Computed values

According to PBE0-D3(BJ)/SMD//B3LYP-D4, the aqueous cleavage of the Si-O bond of Si(OH)2F-OSi(OH)3 (a cluster model of SiO2) by HF2⁻ (6 further explicit waters, etchant at 1 mol/L, associative path) (remark: this method missed its lab check) has a reactant-complex free energy at 25 °C, referenced to the free reactants of -20.5 kJ/mol, a first transition-state free energy with respect to infinitely separated reactants (silicon–fluorine bond formation and hydrogen transfer, 25 °C) of 29.9 kJ/mol, a Gibbs free energy of the intermediate (adduct) relative to the separated reactants at 25 °C of -1.9 kJ/mol, a free energy of the second transition state (Si–O bond breaking and hydrogen transfer) with respect to the isolated reactants at 25 °C of 27.6 kJ/mol and a Gibbs free energy of the product complex relative to the separated reactants at 25 °C of -15.1 kJ/mol.
At the ωB97M-V/SMD//B3LYP-D4 level, the aqueous cleavage of the Si-B bond of SiH2(OH)-BH3⁻ (a cluster model of boron-doped silicon) by HF with H3O⁺ (3 further explicit waters, etchant at 1 mol/L, its parts already together, direct path with no adduct) (remark: this method missed its lab check) shows a reactant-complex free energy at 25 °C, referenced to the free reactants of 6.6 kJ/mol, a free energy of TS1 (H transfer) relative to isolated reactants at 25 °C of 65.2 kJ/mol, an intermediate Gibbs free energy w.r.t. reactants at infinite separation (unbroken bond, 25 °C) of -11.4 kJ/mol, a Gibbs energy of the second transition state relative to the separated reactants (Si-F forms, Si-B breaks and 2 H transfers, 25 °C) of -5.2 kJ/mol and a Gibbs free energy of the product complex relative to the separated reactants at 25 °C of -102.0 kJ/mol.
At the PBE0-D3(BJ)/SMD//B3LYP-D4 level, the aqueous-phase hydrolysis of the Cd-Se linkage by water in the Cd(OH)(H$_{2}$O)$_{2}$-SeH cluster representing CdSe (hydrolysis in pure H₂O, 3 explicit waters in addition to the reactants) (remark: this method missed its lab check; includes the metal's uptake of water; the metal may hold too few waters) shows a reactant-complex free energy at 25 °C, referenced to the free reactants of -13.0 kJ/mol, a G(TS) − ΣG(isolated reactants) for Cd–Se bond cleavage at 25 °C of 50.7 kJ/mol and a Gibbs free energy of the product complex relative to the separated reactants at 25 °C of 49.0 kJ/mol.
At the PBE0-D3(BJ)/SMD//B3LYP-D4 level, the aqueous oxidation of the Ge-Ge bond of GeH2(GeH3)-GeH3 (a cluster model of germanium) by H2O2 (1 further explicit water, etchant at 1 mol/L, one-step oxidation) (remark: this method missed its lab check) shows a reactant-complex free energy at 25 °C, referenced to the free reactants of 27.0 kJ/mol, a Gibbs energy barrier ΔG‡ from separated reactants, Ge-Ge and O-O rupture with 2 Ge-O bonds formed, 25 °C of 176.0 kJ/mol and a Gibbs free energy of the product complex relative to the separated reactants at 25 °C of -313.5 kJ/mol.
At the LC-ωPBE-D3(BJ)/SMD//B3LYP-D4 level, cleavage of the Si–Sb bond between SiH$_{2}$(OH) and SbH$_{2}$ by NH$_{2}$O⁻ (aq), cluster model of antimony-doped Si (3 extra explicit H2O, [etchant] = 1 M, associative pathway) (remark: this method missed its lab check) shows a reactant-complex free energy at 25 °C, referenced to the free reactants of -19.7 kJ/mol, a relative Gibbs energy of TS1 (Si-O formation, 25 °C, separated reactants taken as zero) of 17.7 kJ/mol, a Gibbs free energy of the first intermediate (adduct) relative to the separated reactants at 25 °C of -21.2 kJ/mol, a Gibbs free energy of TS2 (Si–Sb bond cleavage) relative to the separated reactants at 25 °C of -7.4 kJ/mol, a G(INT2) − G(separated reactants) at 25 °C (bond broken, new group on the center) of -37.6 kJ/mol and a G$_{rel}$ of the 3rd TS (H transfer, T = 25 °C, zero at separated reactants) of -10.4 kJ/mol.
At the LC-ωPBE-D3(BJ)/SMD//B3LYP-D4 level, the aqueous cleavage of the Si-O bond of Si(OH)2F-OSi(OH)3 (a cluster model of SiO2) by F⁻ (no further explicit waters, etchant at 1 mol/L, associative path) (remark: this method missed its lab check; with so few waters the separated reactants lie too high, so the etchant seems too reactive) shows a reactant-complex free energy at 25 °C, referenced to the free reactants of -65.4 kJ/mol, a relative Gibbs energy of TS1 (Si-F formation, 25 °C, separated reactants taken as zero) of -50.9 kJ/mol, a Gibbs free energy of the intermediate (adduct) relative to the separated reactants at 25 °C of -73.6 kJ/mol, a free energy of the second transition state (Si–O bond breaking and hydrogen transfer) with respect to the isolated reactants at 25 °C of -1.4 kJ/mol and a Gibbs free energy of the product complex relative to the separated reactants at 25 °C of -41.1 kJ/mol.
At the PBE0-D3(BJ)/SMD//B3LYP-D4 level, the aqueous cleavage of the Si-N bond of Si(NH2)2(OH)-NHSiH3 (a cluster model of silicon nitride) by F⁻ (2 further explicit waters, etchant at 1 mol/L, associative path) (remark: this method missed its lab check) shows a reactant-complex free energy at 25 °C, referenced to the free reactants of 7.9 kJ/mol, a relative Gibbs energy of TS1 (Si-F formation, 25 °C, separated reactants taken as zero) of 52.6 kJ/mol, a Gibbs free energy of the first intermediate (adduct) relative to the separated reactants at 25 °C of 25.6 kJ/mol, a Gibbs free energy of the second transition state (H transfer) relative to the separated reactants at 25 °C of 59.8 kJ/mol, a Gibbs energy ΔG of the 2nd intermediate (addition complex) relative to the infinitely separated reactants at 25 °C of 61.6 kJ/mol and a Gibbs free energy of the product complex relative to the separated reactants at 25 °C of 0.7 kJ/mol.
According to DLPNO-CCSD(T)/CBS//B3LYP-D4 plus ωB97M-V/SMD solvation, Si-C bond breaking by HF in the water-solvated Si(CH$_{3}$)(OH)$_{2}$-CH$_{3}$ cluster model of a low-permittivity organosilicate (1 M etchant, +3 explicit H2O, dissociative route) (remark: this method missed its lab check) has a reactant-complex free energy at 25 °C, referenced to the free reactants of 25.3 kJ/mol, a Gibbs energy of the first transition state relative to the separated reactants (Si-C breaks and 3 H transfers, 25 °C) of 178.7 kJ/mol, a relative Gibbs free energy of the intermediate at 25 °C (bond broken and not replaced, separated reactants = 0) of 122.3 kJ/mol and a Gibbs free energy of the product complex relative to the separated reactants at 25 °C of -101.4 kJ/mol.
At the LC-ωPBE-D3(BJ)/SMD//B3LYP-D4 level, the aqueous cleavage of the Si-B bond of SiH2(OH)-BH3⁻ (a cluster model of boron-doped silicon) by NH2O⁻ (3 further explicit waters, etchant at 1 mol/L, direct path with no adduct) (remark: this method missed its lab check; continuum solvation is poor at so high a charge) shows a reactant-complex free energy at 25 °C, referenced to the free reactants of 16.4 kJ/mol, a free energy of TS1 (H transfer) relative to isolated reactants at 25 °C of 127.5 kJ/mol, an intermediate Gibbs free energy w.r.t. reactants at infinite separation (unbroken bond, 25 °C) of 76.9 kJ/mol, a Gibbs energy of TS II relative to the separated reactants, Si–O bond formation and Si–B bond cleavage, 25 °C of 81.6 kJ/mol and a Gibbs free energy of the product complex relative to the separated reactants at 25 °C of -79.2 kJ/mol.
At the LC-ωPBE-D3(BJ)/SMD//B3LYP-D4 level, Ge–O bond hydrolysis of GeH$_{3}$-OH in water (+3 explicit H2O, pure H2O, associative) (remark: this method missed its lab check) shows a reactant-complex free energy at 25 °C, referenced to the free reactants of 13.7 kJ/mol, a Gibbs free energy of the intermediate (adduct) relative to the separated reactants at 25 °C of 96.3 kJ/mol, a free energy at 25 °C of the transition state TS2 for Ge–O cleavage with 2-fold H transfer relative to the reactants at infinite separation of 98.3 kJ/mol and a Gibbs free energy of the product complex relative to the separated reactants at 25 °C of 11.9 kJ/mol.
According to PBE0-D3(BJ)/SMD//B3LYP-D4, the aqueous cleavage of the Sc-O bond of ScF2(H2O)-OSc(OH)2(H2O) (a cluster model of Sc2O3) by F⁻ (3 further explicit waters, etchant at 1 mol/L, a path on which the metal first binds the new group) (remark: this method missed its lab check; includes the metal's uptake of water; the metal may hold too few waters; forms with a further bridge, which can be much lower, were left out) has a reactant-complex free energy at 25 °C, referenced to the free reactants of -52.7 kJ/mol, a relative Gibbs energy of intermediate 1 (bond intact, new group other than H2O on the metal center, 25 °C, separated reactants = 0) of -74.1 kJ/mol, a Gibbs free energy change from the isolated reactants to the second transition state (involving 2 H transfers) at 25 °C of -41.8 kJ/mol, a ΔG(IM2) relative to isolated reactants (bond unbroken, new metal-bound group other than H₂O, T = 25 °C) of -45.9 kJ/mol and a Gibbs free energy of TS3 (Sc-O bond cleavage) relative to the separated reactants at 25 °C of -30.6 kJ/mol.
According to PBE0-D3(BJ)/SMD//B3LYP-D4, the aqueous oxidation of the Si-H bond of SiH(CH3)2-H (a cluster model of hydrogen-rich SiC or SiCO) by peracetic acid (3 additional explicit water molecules, 1 M etchant, single-step oxidation) (remark: this method missed its lab check) has a reactant-complex free energy at 25 °C, referenced to the free reactants of 22.3 kJ/mol, a G$_{TS}$ − ΣG(isolated reactants) (25 °C, Si-O and H-O formed, Si-H and O-O cleaved, 2 H transferred) of 106.9 kJ/mol and a Gibbs free energy of the product complex relative to the separated reactants at 25 °C of -412.4 kJ/mol.
According to ωB97M-V/C-PCM//B3LYP-D4, the breaking of the boron–oxygen bond of B(OH)$_{2}$–OSi(OH)$_{3}$, a molecular model of borosilicate glass, by the F⁻ anion in water (2 extra explicit H2O, [etchant] = 1 M, associative pathway) (remark: this method missed its lab check) has a reactant-complex free energy at 25 °C, referenced to the free reactants of -13.6 kJ/mol, a relative Gibbs energy of TS1 (B-F formation, 25 °C, separated reactants taken as zero) of 15.7 kJ/mol, a Gibbs free energy of the intermediate (adduct) relative to the separated reactants at 25 °C of -19.7 kJ/mol, a Gibbs free energy of TS2 (B–O bond cleavage) relative to the separated reactants at 25 °C of 57.8 kJ/mol and a Gibbs free energy of the product complex relative to the separated reactants at 25 °C of -14.4 kJ/mol.
At the r2SCAN-D4/SMD//B3LYP-D4 level, the aqueous cleavage of the Ti-O bond of Ti(OH)3-OTi(OH)3 (a cluster model of TiO2) by HF2⁻ (2 further explicit waters, etchant at 1 mol/L, a path on which the metal first binds the new group) (remark: this method missed its lab check; includes the metal's uptake of water; the metal may hold too few waters; forms with a further bridge, which can be much lower, were left out) shows a reactant-complex free energy at 25 °C, referenced to the free reactants of -9.9 kJ/mol, a first transition-state free energy with respect to infinitely separated reactants (titanium–fluorine bond formation and hydrogen transfer, 25 °C) of 0.0 kJ/mol, a relative Gibbs energy of intermediate 1 (bond intact, new group other than H2O on the metal center, 25 °C, separated reactants = 0) of -38.0 kJ/mol, a free energy of the second transition state (formation of the Ti–F bond) relative to the isolated reactants at 25 °C of -9.5 kJ/mol, a ΔG(IM2) relative to isolated reactants (bond unbroken, new metal-bound group other than H₂O, T = 25 °C) of -49.5 kJ/mol and a Gibbs free energy of TS3 (Ti-O bond cleavage) relative to the separated reactants at 25 °C of -9.3 kJ/mol.
At the LC-ωPBE-D3(BJ)/SMD//B3LYP-D4 level, hydrolytic cleavage of the silicon–germanium bond of the SiGe model compound Si(GeH$_{3}$)$_{3}$-GeH$_{3}$ facilitated by aqueous H$_{3}$PO$_{4}$ (direct mechanism with no adduct intermediate, 3 additional explicit waters, etchant concentration 1 mol/L) (remark: this method missed its lab check) shows a reactant-complex free energy at 25 °C, referenced to the free reactants of 34.0 kJ/mol, a relative Gibbs energy ΔG of the intermediate (bond cleaved, incoming group bound to the central atom, 25 °C, separated reactants as zero) of 141.2 kJ/mol, a Gibbs free energy change from the isolated reactants to the second transition state (involving 2 H transfers) at 25 °C of 140.8 kJ/mol and a Gibbs free energy of the product complex relative to the separated reactants at 25 °C of 4.6 kJ/mol.
According to PBE0-D3(BJ)/SMD//B3LYP-D4, the aqueous oxidation of the Si-Sb bond of Si(OH)3-SbH2 (a cluster model of antimony-doped silicon) by peracetic acid (3 further explicit waters, etchant at 1 mol/L, one-step oxidation) (remark: this method missed its lab check) has a reactant-complex free energy at 25 °C, referenced to the free reactants of 17.8 kJ/mol, a Gibbs energy barrier ΔG‡ from separated reactants, new Si-O and Sb-O bonds, cleaved Si-Sb and O-O bonds and H transfer, 25 °C of 71.1 kJ/mol and a Gibbs free energy of the product complex relative to the separated reactants at 25 °C of -406.0 kJ/mol.
At the r2SCAN-D4/SMD//B3LYP-D4 level, aqueous-phase Ge-O bond scission by H$_{3}$PO$_{4}$ in the SiGe oxide model cluster Ge(OH)$_{3}$-OSiH$_{3}$ (+1 explicit H2O, [etchant] = 1 M, associative route) (remark: this method missed its lab check) shows a reactant-complex free energy at 25 °C, referenced to the free reactants of 11.3 kJ/mol, a relative Gibbs energy of TS1 (Ge-O formation, 25 °C, separated reactants taken as zero) of 16.1 kJ/mol, a Gibbs free energy of the first intermediate (adduct) relative to the separated reactants at 25 °C of 4.4 kJ/mol, a Gibbs free energy of the second transition state (H transfer) relative to the separated reactants at 25 °C of 27.0 kJ/mol, a Gibbs energy ΔG of the 2nd intermediate (addition complex) relative to the infinitely separated reactants at 25 °C of 27.1 kJ/mol and a Gibbs free energy of TS3 (Ge-O bond cleavage) relative to the separated reactants at 25 °C of 34.8 kJ/mol.
At the ωB97M-V/SMD//B3LYP-D4 level, Al–N bond cleavage in AlCl2(H2O)-NHAl(OH)2(H2O) (a cluster model of AlN) by HF in aqueous solution (plus 3 explicit H2O, etchant conc. 1 M, route beginning with attachment of the incoming group to the metal) (remark: this method missed its lab check; includes the metal's uptake of water; the metal may hold too few waters; forms with a further bridge, which can be much lower, were left out) shows a reactant-complex free energy at 25 °C, referenced to the free reactants of -22.6 kJ/mol, a first transition-state free energy with respect to infinitely separated reactants (aluminum–fluorine bond formation and hydrogen transfer, 25 °C) of 15.3 kJ/mol, a relative Gibbs energy ΔG of the intermediate (bond uncleaved, incoming non-water group bound to the metal, 25 °C, separated reactants as zero) of -50.8 kJ/mol, a Gibbs free energy of TS2 (Al–N bond cleavage) relative to the separated reactants at 25 °C of 12.5 kJ/mol and a Gibbs free energy of the product complex relative to the separated reactants at 25 °C of -103.8 kJ/mol.
At the ωB97M-V/SMD//B3LYP-D4 level, the aqueous cleavage of the Si-H bond of Si(OSiH3)2(SiH3)-H (a cluster model of silicon's native oxide) by OH⁻ with N(CH3)4⁺ (3 further explicit waters, etchant at 1 mol/L, its parts already together, associative path) (remark: this method missed its lab check) shows a reactant-complex free energy at 25 °C, referenced to the free reactants of 23.1 kJ/mol, a first transition-state free energy with respect to infinitely separated reactants (silicon–oxygen bond formation and hydrogen transfer, 25 °C) of 32.3 kJ/mol, a Gibbs free energy of the first intermediate (adduct) relative to the separated reactants at 25 °C of -13.9 kJ/mol, a Gibbs free energy of TS2 (Si–H bond cleavage) relative to the separated reactants at 25 °C of 14.4 kJ/mol, a G(INT2) − G(separated reactants) at 25 °C (bond broken, new group on the center) of 3.5 kJ/mol and a Gibbs free energy of the product complex relative to the separated reactants at 25 °C of -111.8 kJ/mol.
At the LC-ωPBE-D3(BJ)/SMD//B3LYP-D4 level, the aqueous cleavage of the Si-O bond of Si(CH2CH2CF3)(CH3)2-OSiH3 (a cluster model of a silylated oxide or low-k film) by HF2⁻ (3 further explicit waters, etchant at 1 mol/L, associative path) (remark: this method missed its lab check) shows a reactant-complex free energy at 25 °C, referenced to the free reactants of 37.6 kJ/mol, a G(TS1) − ΣG(isolated reactants) at 25 °C (Si–F bond formation and 2 H transfers) of 93.0 kJ/mol, a Gibbs free energy of the intermediate (adduct) relative to the separated reactants at 25 °C of 87.1 kJ/mol, a free energy of the second transition state (Si–O bond breaking and hydrogen transfer) with respect to the isolated reactants at 25 °C of 90.2 kJ/mol and a Gibbs free energy of the product complex relative to the separated reactants at 25 °C of 38.5 kJ/mol.
At the ωB97M-V/C-PCM//B3LYP-D4 level, the aqueous cleavage of the Al-N bond of Al(NH2)2(NH3)-NHAl(NH2)2(NH3) (a cluster model of AlN) by HF with H3O⁺ (3 further explicit waters, etchant at 1 mol/L, its parts already together, a path on which the metal first binds the new group) (remark: this method missed its lab check; includes the metal's uptake of water; the metal may hold too few waters; forms with a further bridge, which can be much lower, were left out) shows a reactant-complex free energy at 25 °C, referenced to the free reactants of -421.2 kJ/mol, a relative Gibbs energy of TS1 (Al-F formation, 25 °C, separated reactants taken as zero) of -375.7 kJ/mol, a relative Gibbs energy ΔG of the intermediate (bond uncleaved, incoming non-water group bound to the metal, 25 °C, separated reactants as zero) of -456.1 kJ/mol, a Gibbs free energy of TS2 (Al–N bond cleavage) relative to the separated reactants at 25 °C of -382.0 kJ/mol and a Gibbs free energy of the product complex relative to the separated reactants at 25 °C of -475.5 kJ/mol.
According to ωB97M-V/C-PCM//B3LYP-D4, the aqueous cleavage of the Si-Ge bond of Si(GeH3)(OH)2-GeH3 (a cluster model of SiGe) by OH⁻ (no further explicit waters, etchant at 1 mol/L, associative path) (remark: this method missed its lab check; with so few waters the separated reactants lie too high, so the etchant seems too reactive) has a reactant-complex free energy at 25 °C, referenced to the free reactants of -80.4 kJ/mol, a first transition-state free energy with respect to infinitely separated reactants (silicon–oxygen bond formation and hydrogen transfer, 25 °C) of -31.2 kJ/mol, a Gibbs free energy of the first intermediate (adduct) relative to the separated reactants at 25 °C of -90.4 kJ/mol, a G(INT2) − G(separated reactants) at 25 °C (bond broken, new group on the center) of -131.2 kJ/mol, a G$_{rel}$ of the 3rd TS (H transfer, T = 25 °C, zero at separated reactants) of -111.0 kJ/mol and a Gibbs free energy of the product complex relative to the separated reactants at 25 °C of -155.3 kJ/mol.
At the ωB97M-V/SMD//B3LYP-D4 level, the wet-etch step in which aqueous HF$_{2}$⁻ breaks the W-O bond of the WO$_{3}$ cluster model WO$_{2}$(OH)-OWO$_{2}$OH (pathway with the entering group first bound to the metal, at 1 M etchant with 3 more explicit waters) (remark: this method missed its lab check; includes the metal's uptake of water; the metal may hold too few waters; forms with a further bridge, which can be much lower, were left out) shows a reactant-complex free energy at 25 °C, referenced to the free reactants of -50.2 kJ/mol, a relative Gibbs energy of intermediate 1 (bond intact, new group other than H2O on the metal center, 25 °C, separated reactants = 0) of -79.7 kJ/mol, a ΔG(separated reactants → TS2) for W–F bond formation with transfer of H at 25 °C of -55.2 kJ/mol, a ΔG(IM2) relative to isolated reactants (bond unbroken, new metal-bound group other than H₂O, T = 25 °C) of -107.5 kJ/mol and a Gibbs free energy of TS3 (W-O bond cleavage) relative to the separated reactants at 25 °C of -54.9 kJ/mol.
According to LC-ωPBE-D3(BJ)/SMD//B3LYP-D4, aqueous acid attack by H$_{3}$O⁺ on cluster-modeled In$_{2}$O$_{3}$ (In(OH)$_{2}$(H$_{2}$O)-OIn(OH)$_{2}$(H$_{2}$O)) with hydrolytic In-O bond rupture (hydrolysis reaction, 3 additional explicit waters, etchant concentration 1 mol/L) (remark: this method missed its lab check; includes the metal's uptake of water; the metal may hold too few waters; forms with a further bridge, which can be much lower, were left out) has a reactant-complex free energy at 25 °C, referenced to the free reactants of -88.2 kJ/mol, a G(TS) − ΣG(isolated reactants) for In–O bond cleavage at 25 °C of -43.6 kJ/mol and a Gibbs free energy of the product complex relative to the separated reactants at 25 °C of -62.6 kJ/mol.
At the ωB97M-V/SMD//B3LYP-D4 level, the aqueous cleavage of the Si-O bond of Si(C(CH3)3)(CH3)2-OSiH3 (a cluster model of a silylated oxide or low-k film) by water (helped by H3PO4) (direct mechanism with no adduct intermediate, 3 additional explicit waters, etchant concentration 1 mol/L) (remark: this method missed its lab check) shows a reactant-complex free energy at 25 °C, referenced to the free reactants of 23.9 kJ/mol, a ΔG(separated reactants → TS, 25 °C) for concerted Si–O bond formation and cleavage with 2 H transfers of 119.2 kJ/mol and a Gibbs free energy of the product complex relative to the separated reactants at 25 °C of 35.9 kJ/mol.
According to r2SCAN-D4/SMD//B3LYP-D4, the aqueous cleavage of the Ge-Ge bond of Ge(OH)3-GeH3 (a cluster model of germanium) by OH⁻ with N(CH3)4⁺ (3 further explicit waters, etchant at 1 mol/L, its parts already together, associative path) (remark: this method missed its lab check) has a reactant-complex free energy at 25 °C, referenced to the free reactants of 0.3 kJ/mol, a relative Gibbs energy of TS1 (Ge-O formation, 25 °C, separated reactants taken as zero) of 27.2 kJ/mol, a Gibbs free energy of the first intermediate (adduct) relative to the separated reactants at 25 °C of 8.6 kJ/mol, a Gibbs free energy ΔG at 25 °C of the second transition state, in which the Ge–Ge bond breaks, referenced to infinitely separated reactants of 52.6 kJ/mol, a G(INT2) − G(separated reactants) at 25 °C (bond broken, new group on the center) of 47.5 kJ/mol and a G$_{rel}$ of the 3rd TS (H transfer, T = 25 °C, zero at separated reactants) of 55.4 kJ/mol.
According to ωB97M-V/SMD//B3LYP-D4, the wet-etch step in which aqueous OH⁻ breaks the Ge-Si bond of the SiGe cluster model Ge(SiH$_{3}$)(OH)$_{2}$-SiH$_{3}$ (4 extra explicit H2O, [etchant] = 1 M, associative pathway) (remark: this method missed its lab check) has a reactant-complex free energy at 25 °C, referenced to the free reactants of 2.7 kJ/mol, a first transition-state free energy with respect to infinitely separated reactants (germanium–oxygen bond formation and hydrogen transfer, 25 °C) of 26.2 kJ/mol, a Gibbs free energy of the first intermediate (adduct) relative to the separated reactants at 25 °C of 14.6 kJ/mol, a Gibbs free energy of TS2 (Ge–Si bond cleavage) relative to the separated reactants at 25 °C of 70.6 kJ/mol, a G(INT2) − G(separated reactants) at 25 °C (bond broken, new group on the center) of 63.5 kJ/mol and a G$_{rel}$ of the 3rd TS (H transfer, T = 25 °C, zero at separated reactants) of 70.5 kJ/mol.